DFT results

GaTeCl (Pnnm, no. 58)
functional: derived from a calculation of effective masses (r2SCAN on HSE06+D3's structure, without spin-orbit coupling)
r2SCAN-calculated average conduction-band effective mass parallel to the layers: 0.33 m₀

titanium(IV) oxysulfate (Cmcm, no. 63)
functional: r2SCAN+D4
formation energy: -2.26 eV atom⁻¹
expt.: TiO(SO4) (phase not stated): formation enthalpy = -1637 kJ/mol (298 K)

Zr2Ru3Sb2 (P-4m2, no. 115), temperature: 300
functional: Boltzmann equation in PET-OMAD, on a structure that the potential relaxed and DFT didn't
Tr(κL)/3 at 300 K (BTE, ML interatomic potential): 6.79 W/m·K
lattice thermal conductivity along the most conductive direction at 300 K from the Boltzmann transport equation with a machine-learned potential: 7.22 W/m·K
min. principal κL (300 K, BTE, MLIP): 5.91 W/m·K
anisotropy factor κ_lat(max)/κ_lat(min) at T = 300 K from the BTE with MLIP force constants: 1.22
isotopically pure mean κL at 300 K (MLIP, BTE): 7.18 W/m·K
mode-averaged relative phonon linewidth ⟨Γ/ω⟩ (MLFF + BTE, 300 K): 0.6 %

LiPd7 (Fm-3m, no. 225)
functional: DFT (r2SCAN)
maximum magnetic moment on an individual atom: 0.37 μ_B
μ_0M_s: 0.24 T
modulus of the electron spin polarization P(EF): 41 %
energy by which FM order is favored over the best competing order: 6 meV per magnetic atom

Na2Be2AsP (P-6m2, no. 187), temperature: 300
functional: Boltzmann equation in PET-MAD, on a structure that the potential relaxed and DFT didn't
wave-like tunneling fraction of κL at 300 K from the Boltzmann transport equation with a machine learning potential: 1 %
4ph share of the total scattering rate of heat-carrying phonons at 300 K (phonon BTE with an ML potential): 22 %
cutoff MFP giving half of the total lattice thermal conductivity at 300 K by the BTE with a machine-learned force field: 25.0 nm

Yb2RhCu3 (R-3m, no. 166)
functional: PBEsol, quasi-harmonic to first order
αL (directional mean, 300 K, PBEsol): 14.1 ×10⁻⁶ K⁻¹
average linear thermal expansion coefficient from 300 to 1000 K calculated with PBEsol: 14.9 ×10⁻⁶ K⁻¹
PBEsol Grüneisen parameter γ at 300 K: 1.76

TaNiPt2 (P21, no. 4)
functional: DFT (r2SCAN)
V/N: 14.5 A^3/atom

Ag13OsO6 (Fm-3c, no. 226)
functional: DFT (r2SCAN)
energy width of the hyperbolic regime: 0.00 eV
chroma in the L*a*b* color space: 18
CIELAB lightness: 79
colour coordinate a*: -3
b* component in CIE L*a*b* color space: 18
lowest plasma energy Ep over electric-field directions: 2.57 eV

La2Ge2S (R-3m, no. 166)
functional: DFT (PBEsol)
resistivity ρ at 300 K: 47.8 micro-ohm cm

Ti6C3O4 (C2/m, no. 12)
functional: r2SCAN+rVV10
free-carrier plasma frequency along the direction where it is highest: 5.62 eV
largest minus smallest principal plasma frequency: 3.42 eV

BaTaNbO6 (Pmc21, no. 26)
functional: DD-r2SCANH with spin-orbit coupling
calculated band gap: 4.95 eV

K2NaBi (P63/mmc, no. 194)
functional: HSE06 with spin-orbit coupling
signed inversion gap at the HSE06 level (positive if normal, negative if inverted): -0.13 eV
bandgap calculated using HSE06 with SOC: 0.00 eV
HSE06 topological band gap: 0.00 eV

KAu3S2 (P-3m1, no. 164)
functional: r2SCAN, of the electrons alone
real part of the refractive index: 2.395
birefringence: 0.501

La3Mg (Pm-3m, no. 221)
functional: r2SCAN+rVV10
V/N: 33.1 A^3/atom

SrMg2Au4 (I4/mmm)
functional: DFT (r2SCAN)
crystal density: 10.69 g/cc
energy above the lowest-energy combination of other phases: 22 meV atom⁻¹
cohesive energy per atom: 3.37 eV atom⁻¹
electronic density of states at the Fermi level N(EF): 0.22 per eV per atom

Yb3Ag11 (Amm2, no. 38)
functional: DFT (r2SCAN)
shear modulus of elasticity: 20.2 GPa
modulus of elasticity: 55 GPa

CuFeSe2 (I-42d)
functional: r2SCAN+rVV10
conduction-band density of states effective mass: 2.16 m₀
lightest principal electron mass: 1.71 m₀
m*e along the heaviest axis: 1.92 m₀
energy separation to the next conduction band at the CBM: 0.17 eV
valence-band DOS effective mass: 1.30 m₀
effective hole mass mh* along the direction of smallest mass: 0.64 m₀

AgAl5S8 (F-43m, no. 216)
functional: DFT (r2SCAN)
magnetic moment per atom: 0.00 μB/atom

BaCaCdBiAs (Cmc21, no. 36)
functional: hybrid DFT (HSE06)
calculated direct gap Eg^dir: 0.76 eV
crystal density: 5.92 g/cc
energy above the lowest-energy combination of other phases: 17 meV atom⁻¹

BiAl(BO3)2 (C2)
functional: r2SCAN+D3
crystal density: 4.68 g/cc
energy above the lowest-energy combination of other phases: 47 meV atom⁻¹

Rb2Hg3Se4 (Cm, no. 8)
functional: r2SCAN+rVV10
magnetic moment per atom: 0.00 μB/atom

MgPb3 (Immm)
functional: DFT (r2SCAN)
crystal density: 9.34 g/cc
energy above the lowest-energy combination of other phases: 78 meV atom⁻¹
cohesive energy per atom: 2.53 eV atom⁻¹
electronic density of states at the Fermi level N(EF): 0.51 per eV per atom

Ca2Pd2Au (Immm, no. 71)
functional: DFT (r2SCAN)
magnetic moment per atom: 0.00 μB/atom

LiYRuH6 (F-43m, no. 216)
functional: DFT (r2SCAN)
calculated band gap: 3.02 eV

zinc carbodiimide (I-4m2, no. 119)
functional: rev-vdW-DF2
magnetic moment per atom: 0.00 μB/atom

BaPbZr2O6 (R3, no. 146)
functional: hybrid DFT (HSE06)
magnetic moment per atom: 0.00 μB/atom

Li2MgPt2Al3 (P-4m2, no. 115)
functional: DFT (r2SCAN)
V/N: 14.4 A^3/atom

NaSrBiI2 (P4/nmm, no. 129)
functional: r2SCAN, from the optical spectrum
intraband plasma frequency: 4.02 eV

TaPd2 (Immm, no. 71)
functional: DFT (PBEsol)
crystal density: 14.28 g/cc
electronic density of states at the Fermi level N(EF): 0.59 per eV per atom

SrCaSi (Pnma)
functional: DFT (r2SCAN)
frequency of the softest of the zone-centre optic and cell-doubling modes calculated with r2SCAN: 50 cm^-1

Mg2Ti2AlB10 (P6/mmm, no. 191)
functional: DFT (r2SCAN)
crystal density: 3.48 g/cc
energy above the lowest-energy combination of other phases: 3 meV atom⁻¹
cohesive energy per atom: 5.77 eV atom⁻¹
electronic density of states at the Fermi level N(EF): 0.10 per eV per atom

Na3Hg6Sn4F23 (P1)
functional: DFT (r2SCAN)
formation energy: -2.33 eV atom⁻¹